- hexagonal CaSb (P6_3/mmc, hexagonal), +1.5% equibiaxial strain in (0001): WC (remark: doubtful: the k-mesh, or the interpolation on it, may be too coarse) strain energy 3.522 meV/atom, average in-plane stress (σ_xx + σ_yy)/2 (tensile > 0) 1.337 GPa
- NbPt3 (Pmmn): vdW-DF2 electronic DOS in a window of about ±0.2 eV centered on the Fermi energy 0.595 states/eV per atom
- MgCdSe2 (Amm2): HSE06 hybrid DFT computed bandgap energy 2.35 eV
- trigonal TaPt3S3Se5 (P3m1, trigonal): DFT-LDA electronic DOS in a window of about ±0.4 eV centered on the Fermi energy 0.341 states/eV per atom
- zinc-blende cadmium monosulfide (F-43m, cubic): LDA (VWN) electron effective mass 0.09 m_e [lab value: CdS (phase not stated): electron mass 0.204 m_e (300 K, zincblende and wurtzite not distinguished)]
- tetragonal CdZrN2 (I4_1/amd, tetragonal), uniaxial strain ε = +0.5% along [001]: HSE06 hybrid DFT mean transverse normal strain -0.133 %
- MgSc2N (P63/mmc), +3% biaxial strain in the (0001) plane: r2SCAN meta-GGA strain along the (0001) plane normal -0.983 %
- trigonal Y2InGaC2O2 (P3m1, trigonal): HLE17 computed bandgap energy 1.78 eV